DFT results

compound  symmetry  system  method  remark  result
Ta  Im-3m  Li migration by the interstitial mechanism  r2SCAN meta-GGA  -  Bader charge on Li at the saddle point 0.75 e; transition-state lithium magnetic moment 0 μB; relaxation volume ΔV_rel at the transition state 13.6 Å³; minimum Li-Ta distance at the transition state 2.12 Å
cubic copper  Fm3̄m, cubic  (100) cleavage through a layer of substitutional Li on Cu sites, Li at the cleaved surface after relaxation, Li areal density 3.92 nm⁻², i.e. 1 per 4 in-plane primitive cells, uncharged cell, interlayer spacing 1.79 Å at the cut  r2SCAN meta-GGA  -  Li Bader charge 0.87 e; shortest lithium-copper distance 2.588 Å; z(Li) − z(topmost host atom) 0.51 Å
single interstitial Li atom in a-GeS₂  -  net charge 0, mean of the cells  r2SCAN meta-GGA  a learned potential made the glass; charge or spin leaves the guest in some cells  Q_Bader(Li) at the saddle point of the migration path 0.91 e; total magnetization at the diffusion saddle point 1 μB; distance from Li to its nearest atom at the transition state of migration 2.37 Å; deformation energy of the glass at the diffusion transition state 1.14 eV
single interstitial Li atom in a-W₅₀Si₂₀N₃₀  -  relaxed from the largest voids, site-averaged  r2SCAN meta-GGA  a learned potential made the glass  net Bader charge on Li in the relaxed resting position 0.84 e; QTAIM atomic volume of Li at the equilibrium position 2.6 Å³; local magnetic moment of Li in the relaxed position 0 μB; distance from Li to its nearest neighbor at rest 1.95 Å
RhSi  Pnma  Li migration by the interstitial mechanism, axes b < a < c  r2SCAN meta-GGA  -  Bader charge on Li at the saddle point 0.83 e; transition-state lithium magnetic moment 0 μB; relaxation volume ΔV_rel at the transition state 12.6 Å³; minimum Li-Si distance at the transition state 2.25 Å; minimum Li-Rh distance at the transition state 2.30 Å